DFT results

amorphous SiO2 after drying, with 1.4 free OH/nm² and exposed, strained Si centers, C atom (bonded to H and 2 C) of intact adsorbed acetylacetone (enol), coverage 0.69 per nm² | r²SCAN ΔSCF on r²SCAN+rVV10 geometries (remark: not checked against measurements; one small patch, and a learned potential made the glass; the surface is metastable, as it has a lower form; at best metastable, as a reacted form is lower) | core-level C 1s binding-energy shift (relative to C bonded to H and 2 C in gaseous Hacac) 0.96 eV | initial-state part of the C 1s shift (relative to C bonded to H and 2 C in gaseous Hacac) 1.77 eV | final-state (screening) part of the C 1s shift (relative to C bonded to H and 2 C in gaseous Hacac) -0.81 eV
amorphous HfO2 with 6.7 OH groups/nm², C atom (bonded to 3 H and Si; one of 3 alike) of intact adsorbed SiMe3(OMe), coverage 0.84 per nm² | r²SCAN ΔSCF on r²SCAN+rVV10 geometries (remark: not checked against measurements; one small patch, and a learned potential made the glass) | core-level C 1s binding-energy shift (relative to C bonded to 3 H and Si in gaseous SiMe3(OMe)) -0.78 eV | initial-state part of the C 1s shift (relative to C bonded to 3 H and Si in gaseous SiMe3(OMe)) 0.34 eV | final-state (screening) part of the C 1s shift (relative to C bonded to 3 H and Si in gaseous SiMe3(OMe)) -1.12 eV
bare Si(100) in the p(2×2) buckled-dimer reconstruction, C atom (bonded to 3 H and N) of intact adsorbed HNEtMe, coverage 0.85 per nm² | HSE06 ΔSCF on r²SCAN+rVV10 geometries (remark: not checked against measurements) | core-level C 1s binding-energy shift (relative to C bonded to 3 H and N in gaseous HNEtMe) 0.10 eV
bare C54-TiSi2(001), C atom (bonded to 3 H and C) of intact adsorbed C2H6, coverage 0.64 per nm² | PBEsol ΔSCF on r²SCAN+rVV10 geometries (remark: not checked against measurements; the thin slab distorts; the surface is metastable, as it has a lower form) | core-level C 1s binding-energy shift (relative to C bonded to 3 H and C in gaseous C2H6, after adding the adsorbate-free surface's work function) -1.44 eV